{"formula": "otherwise H-terminated Si(110)", "case": "band of the antisymmetric stretch of H bonded to two Si (one mode per cell) at the reacting site after the step SiH2Cl* → SiH* + HCl(g) (at two bonded surface atoms (Si-SiH2Cl and Si-H)), 1.3 nm² cell", "xc": "r²SCAN+rVV10", "remark": "the product may have lower forms", "wave number (harmonic) [cm⁻¹]": 1567, "harmonic freq. (deuterated, H → D) [cm⁻¹]": 1108}
{"formula": "bare Al(111) surface", "case": "band of the symmetric Hf-Cl stretch of Cl bonded to Hf (one mode per cell) at the reacting site after the step HfCl4 → HfCl3* + Cl*, 1.1 nm² cell", "xc": "rev-vdW-DF2", "remark": "such values missed their lab check in r2SCAN+rVV10; the product may have lower forms", "wave number (harmonic) [cm⁻¹]": 342}